{"formula": "solution-phase oxidation by HO2⁻ of the Si–Ge linkage in Si(GeH3)3–GeH3 (a cluster mimicking SiGe, with water as solvent)", "case": "reactants plus 3 explicit H2O, etchant conc. 1 M, multistep oxidative route", "xc": "ωB97M-V/C-PCM//B3LYP-D4", "remark": "this method missed its lab check; the change with temperature is unreliable; ωB97M-V's barriers for Ge and SiGe are far above those from measured etch rates", "log10 of the Eyring rate per bond in s⁻¹ (80 °C, 1 mol/L of etchant)": 1.9}
{"formula": "beta-N4Si3", "case": "substitutional Pb impurity at the Si site, most stable geometry for each charge state", "xc": "HSE06 hybrid DFT", "remark": "not checked against measurements", "lowest principal value of the elastic dipole (positive if it expands the crystal) (charge -2, Fermi level at the valence band top) [eV]": 9.5, "middle principal value of the elastic dipole (positive if it expands the crystal) (charge -2, Fermi level at the valence band top) [eV]": 11.5, "highest principal value of the elastic dipole (positive if it expands the crystal) (charge -2, Fermi level at the valence band top) [eV]": 34.9}
{"formula": "the gas-phase reaction Y(SH)3 → Y(SH)2 + SH", "xc": "ωB97M-V//PBE0-D3(BJ)", "remark": "not checked against measurements", "bond dissociation enthalpy at 298 K [kJ/mol]": 402.5, "Gibbs energy of reaction at 298 K and 1 bar [kJ/mol]": 357, "Gibbs energy of reaction at 500 K and 1 bar [kJ/mol]": 326, "Gibbs energy of reaction at 700 K and 1 bar [kJ/mol]": 296}
{"formula": "V_O with added H near the a-Al2O3/a-InGaZn4O7 interface", "case": "6.4 Å from interface 1 on the amorphous InGaZn4O7 side", "xc": "HSE06 hybrid DFT", "remark": "one site in one model; the passivant doesn't stay bonded at the defect", "net spin moment (charge state +2) [μB]": 1, "length of the H atom's shortest bond, to O (charge state +2) [Å]": 0.985, "intrinsic atomic orbital (IAO) charge of the H atom (charge state +2) [e]": 0.37, "largest Hirshfeld spin of one atom, on In (charge state +2) [μB]": 0.34}
{"formula": "amorphous In-Ga-O with In:Ga = 1:5", "case": "Ga atom (bonded to 4 O; 2.57 Å from the defect) at interstitial H (charge -1; as H on metal; nearest metals Ga at 1.6 Å, Ga at 2.6 Å, Ga at 3.1 Å, Ga at 3.2 Å and Ga at 3.3 Å)", "xc": "HSE06 on r2SCAN geometries", "remark": "such values missed their lab check; a learned potential made the glass; usually not the lowest form at this charge", "quadrupole coupling C_Q of ⁷¹Ga [MHz]": 8.9}
{"formula": "the gas-phase dissociative ionization e⁻ + BBr → B + Br⁺ + 2 e⁻", "xc": "r2SCAN-D4//ωB97X-D3(BJ)", "remark": "not checked against measurements", "thermochemical threshold energy at 0 K [eV]": 16.26}
{"formula": "Zn in place of one Ru atom 3.0 Å below the Ru(10-10) surface", "xc": "r2SCAN+rVV10 on rescaled rev-vdW-DF2 geometries", "remark": "the same calculation in rev-vdW-DF2 missed its lab check on pure metals", "substitution energy (Zn taken from solid Zn, Ru returned to solid Ru) [eV]": 0.54, "segregation energy (from the like site 4.6 Å deep, negative if this site is favored) [eV]": 0.10}
{"formula": "otherwise clean Si(001)-2×1 with one P atom at the nearest like top-layer site not bonded to the site", "case": "reaction PH2* → PH* + H* (decomposition of an adsorbed fragment; the group's H moves to a surface Si atom that is two bonds from its site, and its P atom bonds to a surface Si atom that is bonded to its site) at the two atoms of one dimer (Si-PH2 and Si-H), 2.36 nm² simulation cell", "xc": "r2SCAN+rVV10", "remark": "a bare dimer is flat rather than buckled in some state; a structure isn't fully relaxed; its electronic state is in doubt", "zero-point correction to the activation barrier [eV]": -0.11}
{"formula": "gaseous BH2F", "case": "name: fluoroborane", "xc": "binary-encounter-Bethe (BEB) theory on Hartree-Fock orbitals with an ωB97M-V threshold", "remark": "not checked against measurements", "total electron-impact ionization cross section at 15 eV [Å²]": 0.185, "total electron-impact ionization cross section at 20 eV [Å²]": 0.673, "total electron-impact ionization cross section at 30 eV [Å²]": 1.82, "total electron-impact ionization cross section at 50 eV [Å²]": 2.90, "total electron-impact ionization cross section at 70 eV [Å²]": 3.26, "total electron-impact ionization cross section at 100 eV [Å²]": 3.34}
{"formula": "interstitial O at the coincidence interface of C54 TiSi2(001) with two sheets of graphene", "case": "one solute atom per 0.59 nm², matched at 1:4 surface cells, rotated by 0.1°, graphene strained by -2.8% and -3.4%, with a the shortest axis and c the longest", "xc": "rev-vdW-DF2", "remark": "not checked against measurements; an idealized interface, with no sites tried inside the graphene", "segregation energy from an interstitial site in bulk TiSi2 (negative if bound) (most stable site) [eV]": -2.56}
{"formula": "SnO2 (P42/mnm) doped on the Sn site at an atomic ratio Si/(Si + Sn) = 2.08% (5.7×10²⁰ cm⁻³)", "case": "neutral dopants in a periodic supercell, undoped r2SCAN lattice parameters, without SOC", "xc": "LAK on r2SCAN geometries", "remark": "not checked against measurements", "band velocity relative to the undoped band's (corrected for the array's band folding, conduction band, at the level that one electron per dopant would reach)": 1, "spectral weight kept by the unfolded band (conduction band, at the level that one electron per dopant would reach) [%]": 99, "share of the band on Si (conduction band, at the level that one electron per dopant would reach) [%]": 0.5, "share of the band on the replaced atom before doping (conduction band, at the level that one electron per dopant would reach) [%]": 1.2}
{"formula": "Ge(111) with a single hydrogen atom chemisorbed on each first-layer germanium atom", "case": "etch step (*Ge)GeH3 + H(g) → *Ge• + GeH4(g) (H• breaking the last Ge-Ge back bond; once the site has reacted with 2 H2), lateral cell size: 1.25 nm²", "xc": "r2SCAN+rVV10", "remark": "its k-points omit Γ, so the gap may be too wide; may include the relief of strain in an etched pit", "highest occupied level of the slab (after the step, with any gaseous product gone, relative to vacuum) [eV]": -4.54, "lowest unoccupied level of the slab (after the step, with any gaseous product gone, relative to vacuum) [eV]": -4.23}
{"formula": "amorphous hydrogenated silicon carbide (a-SiC:H) containing 42 at.% hydrogen (Si40C44H60 model)", "case": "one He atom, guest in the most stable position of one cell, its centre 2.31 Å from the nearest atom of the empty glass, nearest guest–host pair He–H at 2.35 Å", "xc": "rev-vdW-DF2 on r2SCAN+rVV10 geometries", "remark": "not checked against measurements; the glass is a bond-switching model", "solution energy (from the free gas, negative if bound) [eV]": -0.01}
{"formula": "amorphous In-Ga-Zn oxide (In:Ga:Zn = 1:3:6)", "case": "Zn atom (bonded to 4 O; 3.05 Å from the defect) at interstitial H (charge -1; as a hydroxyl; nearest metals Zn at 2.5 Å, Zn at 2.5 Å, Zn at 2.6 Å, Zn at 2.8 Å and Zn at 3.0 Å)", "xc": "LAK on r2SCAN geometries", "remark": "such values missed their lab check; a learned potential made the glass; it may ionize in a larger cell; metals trap two of the electrons, and in HSE06 such forms are almost never as stable as charge +1", "quadrupole coupling C_Q of ⁶⁷Zn [MHz]": -22.9}
{"formula": "interstitial O in amorphous In-Ga-O with an In/Ga atomic ratio of 1/2", "case": "site with a peroxide configuration at q = 0, O–Ga and O–In bonds of 1.95 and 2.36 Å on one O and 1.91 and 2.17 Å on the other, respectively, EF at the CBM, referenced to ½O2", "xc": "HISS", "remark": "a learned potential made the glass; not checked against measurements, and a related check on crystals missed; a single hole may be bound too weakly; one site in one model; includes a lasting rearrangement of the glass", "formation energy (charge -1) [eV]": -0.25}
{"formula": "AlRu", "sg": "#221", "case": "V substituting for Al at the (110) antiphase boundary, displacement vector 1/2[1-11], after lateral displacement from the ideal structure", "xc": "r2SCAN meta-GGA", "Bader charge of V (on the site nearest the fault plane) [e]": 1.13, "distance from V to its nearest atom (on the site nearest the fault plane) [Å]": 2.463, "distance from V to its nearest atom (far from the fault) [Å]": 2.564, "relaxation volume (far from the fault) [Å³]": -0.1}
{"formula": "Si2W", "sg": "#139", "case": "one B atom captured by the W monovacancy, 4 Si and 3 W around the boron atom", "xc": "r2SCAN meta-GGA", "Bader charge of B [e]": -2.25, "Bader volume of B [Å³]": 12.9}
{"formula": "AlCu3", "sg": "#59", "case": "substitutional Cl impurity at the Cu site, 2b Cu sublattice, a axis shorter than b axis", "xc": "r2SCAN + defect scattering theory", "remark": "not checked against measurements", "residual resistivity in the dilute limit (averaged over directions) [μΩ cm per at.%]": 15.5, "residual resistivity in the dilute limit (along a) [μΩ cm per at.%]": 12.0, "residual resistivity in the dilute limit (along b) [μΩ cm per at.%]": 17.6, "residual resistivity in the dilute limit (along c) [μΩ cm per at.%]": 16.9}
{"formula": "gas-phase dissociative ionization e⁻ + RhMe(CO)3 → Rh(CO)3 + CH3⁺ + 2 e⁻", "xc": "B2GP-PLYP-D3(BJ)//ωB97X-D3(BJ)", "remark": "not checked against measurements", "thermochemical threshold energy at 0 K [eV]": 12.17}
{"formula": "a-Al2O3 (7.2 OH/nm²)", "case": "H2 adsorbed on a full inhibitor layer of iodoethane (bound by EtI + H* → C2H5* + HI; 4.5 per nm²), 1.11 nm² periodic slab model", "xc": "r2SCAN+rVV10", "remark": "one patch of a glass that a learned potential made; the slab has a lower form", "shortest distance from the molecule's H to the surface's O [Å]": 2.67, "net Bader charge of the adsorbed molecule [e]": 0.00}
{"formula": "amorphous multicomponent oxide with In, Ga and Zn cations in a mole ratio of 4:1:1", "case": "In atom (bonded to 5 O at 1.99 to 2.40 Å), defect-free, melt-quenched sample 2", "xc": "r2SCAN meta-GGA", "remark": "such values missed their lab check, which had only other elements; a learned potential made the glass", "quadrupole coupling C_Q of ¹¹⁵In [MHz]": 369, "field-gradient asymmetry η": 0.30}
{"formula": "Cl on O's site in amorphous In-Ga-Zn oxide (In:Ga:Zn = 10:1:1)", "case": "at an O site originally bonded to Ga at 1.86 Å, In at 2.18 Å, In at 2.24 Å, In at 2.28 Å", "xc": "DD-PBE0", "remark": "a learned potential made the glass; not checked against measurements; one site in one model; includes a lasting rearrangement of the glass", "reaction energy of filling the O vacancy (negative if favourable) (from ½Cl2, charge 0 when empty and +1 when filled, Fermi level at the conduction band minimum) [eV]": -1.74, "reaction energy of filling the O vacancy (negative if favourable) (from ½Cl2, charge +2 when empty and +1 when filled, Fermi level at the conduction band minimum) [eV]": -1.95}
{"formula": "reaction TaF3Cl2(g) + e⁻ → TaF3Cl⁺(g) + Cl(g) + 2e⁻", "xc": "r2SCAN-D4//ωB97X-D3(BJ)", "remark": "not checked against measurements", "thermochemical threshold energy at 0 K [eV]": 11.69}
{"formula": "amorphous multicomponent oxide with In, Ga and Zn cations in a mole ratio of 4:2:3", "case": "In atom (with a share of the trapped electrons; neighbours O at 2.15, 2.16, 2.16, 2.27 and 2.52 Å; nearest metal In at 3.09 Å; 1.73 Å from the defect) at an O vacancy (charge 0; the missing O was bonded to 3 In and 1 Zn; nearest metals In at 1.7 Å, In at 2.1 Å, Zn at 2.4 Å, In at 2.7 Å and Zn at 3.1 Å)", "xc": "r2SCAN ΔSCF", "remark": "not checked against measurements; a learned potential made the glass; it may ionize in a larger cell", "core-level In 3d binding-energy shift (relative to its element's mean in the defect-free film) [eV]": -0.64}